First-principles data

Crystal, Symmetry, Case, Theory, Remark, Result
Ag2Zn3Al3, R32, -, hybrid DFT (HSE06), doubtful, N(E) within ~0.2 eV of EF 0.128 states/eV per atom
Ti6O, P-31m, +2% uniaxial strain along [0001], WC, -, N(E) within ~0.2 eV of EF 0.814 states/eV per atom
Ti2Te, "P63/mmc, #194", -, DFT (PBEsol), -, N(E) within ~0.2 eV of EF 0.644 states/eV per atom; VRH shear modulus G 61.75 GPa; modulus of elasticity (Hill average) 154.6 GPa; elastic stiffness constant C11 156.6 GPa; elastic stiffness constant C12 55.78 GPa; elastic stiffness constant C13 76.98 GPa
Y2ZrN3, "P-3m1, #164", -, LAK, -, N(E) within ~0.2 eV of EF 0.181 states/eV per atom
AgPtCu2, P2/c, "+2% biaxial strain in the (001) plane, other dimensions held", DFT (r2SCAN), -, N(E) within ~0.2 eV of EF 0.363 states/eV per atom; average in-plane stress (σxx + σyy)/2 (tensile > 0) 6.244 GPa
ZnPbGe4N2, "P-6m2, #187", -, optB88-vdW, -, N(E) within ~0.2 eV of EF 0.374 states/eV per atom
CaIn2, "R-3m, #166", -, AM05, -, N(E) within ~0.2 eV of EF 0.472 states/eV per atom; ⟨vF⟩ 7.043 10⁵ m/s
CoCrCl6, R-3, -, SOGGA11, -, N(E) within ~0.2 eV of EF 0.874 states/eV per atom; spin polarization P close to the Fermi level -99.90 %; largest atomic spin magnetic moment 2.609 μB
Mn3Ni5, R-3m, at 2.5 GPa, DFT (r2SCAN), doubtful: it relaxed to a cell whose proportions differ from the given one's by over 8%, N(E) within ~0.2 eV of EF 0.620 states/eV per atom; spin polarization P close to the Fermi level -49.11 %; largest atomic spin magnetic moment 3.627 μB
Bi2SbS, R-3m, -, AM05, doubtful, N(E) within ~0.2 eV of EF 0.583 states/eV per atom; ⟨vF⟩ 8.663 10⁵ m/s
theta-TaN, P-6m2, -, SG4, -, N(E) within ~0.2 eV of EF 0.034 states/eV per atom
Lu2Mo2C3, "C2/m, #12", -, PBEsol+SOC, -, N(E) within ~0.2 eV of EF 0.315 states/eV per atom
V3Ta5, P4/mmm, -1% biaxial strain in the (001) plane, DFT (PBEsol), -, N(E) within ~0.2 eV of EF 1.551 states/eV per atom; average in-plane stress (σxx + σyy)/2 (tensile > 0) -3.023 GPa
NbPt, "P2/m, #10", using the NbRh cell parameters, BLYP, -, N(E) within ~0.2 eV of EF 0.664 states/eV per atom
PtPd2Ni6, "C2/m, #12", -, DFT (r2SCAN), -, N(E) within ~0.2 eV of EF 1.175 states/eV per atom; spin polarization P close to the Fermi level -76.82 %; largest atomic spin magnetic moment 0.914 μB
LaB4C4, "P-6m2, #187", ε_biax = +2.4% in the (0001) plane, MS1, -, N(E) within ~0.2 eV of EF 0.398 states/eV per atom; strain energy Es 24.36 meV per atom; average in-plane stress (σxx + σyy)/2 (tensile > 0) 11.80 GPa
Ti3MoAl2, "P4/mmm, #123", -, r2SCAN-L, -, N(E) within ~0.2 eV of EF 0.663 states/eV per atom
Ti2RuNi2Ag5, "P4/mmm, #123", -, DFT (PBEsol), -, N(E) within ~0.2 eV of EF 1.026 states/eV per atom; spin polarization P close to the Fermi level -8.97 %; VRH shear modulus G 52.64 GPa; modulus of elasticity (Hill average) 140.7 GPa; elastic stiffness constant C11 208.5 GPa; elastic stiffness constant C12 96.08 GPa
Zn8Sn, I4/mmm, -, DFT (r2SCAN), -, N(E) within ~0.2 eV of EF 0.276 states/eV per atom
tantalum monoboride (TaB), "Fm-3m, #225", -, hybrid DFT (HSE06), -, N(E) within ~0.2 eV of EF 0.142 states/eV per atom; VRH shear modulus G 173.3 GPa; modulus of elasticity (Hill average) 428.5 GPa; elastic stiffness constant C11 598.8 GPa; elastic stiffness constant C12 106.4 GPa; elastic stiffness constant C44 136.6 GPa
In2NBi, "P3m1, #156", using the In2NSb cell parameters, DFT (PBEsol), -, N(E) within ~0.2 eV of EF 0.370 states/eV per atom
manganese(III) sulfide (Mn2S3), "R-3c, #167", -, v2-sregTM, -, N(E) within ~0.2 eV of EF 0.475 states/eV per atom; largest atomic spin magnetic moment 2.334 μB
Ti3Sn, Cmcm, -3% biaxial strain in the (001) plane, DFT (PBEsol), -, N(E) within ~0.2 eV of EF 0.933 states/eV per atom; strain energy Es 25.56 meV per atom; average in-plane stress (σxx + σyy)/2 (tensile > 0) -8.372 GPa
B2 PdIn, -, -, hybrid DFT (HSE06), -, N(E) within ~0.2 eV of EF 0.264 states/eV per atom; ⟨vF⟩ 13.00 10⁵ m/s